Computed values

HfO₂ in the polar orthorhombic Pca2_1 structure with Mg replacing 3.12% of the cations and O vacancies on 1.56% (compensating) and 1.56% (uncompensated) of the O sites, stress-free, one quasi-random Hf31MgO62 cell, single domain, axis 1 the long one and 3 along the polarization as counted from fluorite by DFT-r2SCAN (remark: not checked against measurements) → piezoelectric coefficient d33 -1.7 pm/V, piezoelectric coefficient d31 -3.2 pm/V, piezoelectric coefficient d32 -1.7 pm/V, piezoelectric coefficient d15 -3.2 pm/V, piezoelectric coefficient d24 7.1 pm/V, thin-film piezoelectric coefficient d33,f along c, substrate-clamped -3.11 pm/V
polar Pca2₁ Hf₀.₅Zr₀.₅O₂ with cation-site Al and anion-site Cl fractions of 6.25% and 3.12% respectively, stress-free, one quasi-random Hf15Zr15Al2O62Cl2 cell, single domain, axis 1 the long one and 3 along the polarization as counted from fluorite by DFT-PBEsol (remark: not checked against measurements; uncertain, as one strain is very soft) → piezoelectric coefficient d33 -2.8 pm/V, piezoelectric coefficient d31 -7.4 pm/V, piezoelectric coefficient d32 -2.6 pm/V, piezoelectric coefficient d15 -7.5 pm/V, piezoelectric coefficient d24 6.2 pm/V